Compound & Space group & System & Theory & Remark & Result & measured \\
\hline
K₃SO₂ & P3, trigonal & - & HSE06@PBE & - & theoretical band gap 3.16 eV & - \\
Heusler Co₂FeSi & - & (110)-oriented surface, 4.0 Å thin film & DFT-LDA & - & work function 4.56 eV & - \\
ordered Ta₀.₅Nb₀.₅N & P6̄, hexagonal & N-site C, 1-in-18 replacement & PET-OMat-S (machine-learned potential) & - & substitution energy 1.67 eV & - \\
ZrGeO₄ & F222, orthorhombic & O-site P (5-fold site), +1.5% biaxial strain in the (110) plane (indexed on the ordered cell), 5% P doping & DFT-LDA & - & net spin moment of the cell 1 μB; largest spin moment on one atom 0.095 μB & - \\
CdAg5In2 & I4/mmm & - & r2SCAN meta-GGA & - & density 9.709 g/cm³; mean distance to the nearest neighbour 2.958 Å; lattice constant a 6.104 Å; lattice constant c 8.093 Å; mean distance from Ag to its 12 nearest neighbours 2.989 Å; mean distance from Cd to its 12 nearest neighbours 2.989 Å & - \\
W₃Ge₂Si₄ & C2/m, monoclinic & - & GGA-PBEsol & - & formation energy -0.29 eV/atom & - \\
MgSc₂V₂Cd & Cmmm, orthorhombic & (100)-oriented surface, 7.6 Å thin film & PET-OMat-S (machine-learned potential) & - & surface energy 1.12 J/m2 & - \\
CsCl-type NiAl & - & neutral Ni-site vacancy, 32-site supercell, μ_Al at the Al-rich limit & PET-MAD-S 1.6 (machine-learned potential) & - & formation energy -0.38 eV & - \\
rock-salt ScN & Fm3̄m, cubic & - & vdW-DF-cx & - & theoretical gap between filled and empty levels 0.000 eV & - \\
LiMg₂Ag & Fm3̄m, cubic & - & GGA-PBE & - & density of states within about 0.2 eV of the Fermi level 0.344 states/eV per atom; mean Fermi velocity 10.38 10⁵ m/s & - \\
WC & P63/mmc & - & DFT-LDA & doubtful: it includes the strain energy of another functional's geometry & formation energy -0.01 eV/atom & WC (P-6m2): formation enthalpy = -40.2 kJ/mol (298 K) \\
1T-CrTe₂ & P3̄m1, trigonal & isolated sheet, 1 monolayer & DFT-LDA & - & work function 5.28 eV & - \\
Ba₂SrPt₃Sb₃ & R32, rhombohedral & - & GGA-PBEsol & - & formation energy -0.92 eV/atom & - \\
hexagonal La2O3 & P-3m1 & neutral La interstitial, under +2% of biaxial strain in the (0001) plane, 30-atom cell, O-rich & SevenNet-0 (machine-learned potential) & - & formation energy 12.32 eV & - \\
NbTi₃C₄ & R3̄m, rhombohedral & C-site P (next to 6 Ti), 1-in-16 replacement & GGA-PBE & - & lattice constant a 3.125 Å; lattice constant c 30.55 Å; mean distance from the doped site to its 6 nearest neighbours 2.330 Å; change in volume per atom 2.963 % & - \\
Mg₂ZnS₃ & Immm, orthorhombic & Zn-site Au, 1-in-5 replacement & GGA-PBEsol & doubtful & net spin moment of the cell 0.094 μB; largest spin moment on one atom 0.028 μB & - \\
BN & P6̄m2, hexagonal & isolated sheet, 1 monolayer & DFT-LDA & - & formation energy -1.51 eV/atom & - \\
Sb & C2/m, monoclinic & substitutional Sn impurity, 3.12% Sn doping, -1% biaxial strain in the (101̄0) plane & GGA-PBE & - & density of states within about 0.4 eV of the Fermi level 0.243 states/eV per atom & - \\
ordered Sn₀.₂₅Si₀.₇₅ & R3m, rhombohedral & (112̄0)-oriented surface, 4.1 Å thick hydrogen-passivated film & r2SCAN meta-GGA & - & theoretical smallest direct gap 2.271 eV & - \\
NbSnTe₄ & P2/m, monoclinic & Sn-site Pt, 1-in-4 replacement & PBE+D3(BJ) & - & substitution energy -0.09 eV & - \\
Janus SnSSe & P3m1 & sheet, 2 layers & PBE+D3(BJ) & - & hole mass (harmonic mean over directions) 0.413 m_e & - \\
Ba₂PdO₃ & Immm, orthorhombic & neutral O-site vacancy (next to 2 Pd), cell size N_atoms = 30 & GGA-PBE & - & density of states within about 0.4 eV of the Fermi level 0.293 states/eV per atom & - \\
K₄SbP₂ & Cmcm, orthorhombic & - & PET-MAD-S 1.6 (machine-learned potential) & - & volume 33.0 Å³/atom & - \\
ZnSe & Imm2, orthorhombic & Se-site Cl, -0.75% (110) epitaxial strain, dopant fraction 1/16 & PBEsol+D3(BJ) & doubtful: it includes the strain energy of another functional's geometry & substitution energy 1.24 eV & - \\